## hexagonal TiRuP (P-62m, hexagonal)
PBEsol results
density of electronic states g(E) within roughly 0.2 eV on either side of the Fermi level: 0.746 states/eV per atom

## tetragonal MgAlSi (P4/nmm, tetragonal)
WC results
density of electronic states g(E) within roughly 0.2 eV on either side of the Fermi level: 0.344 states/eV per atom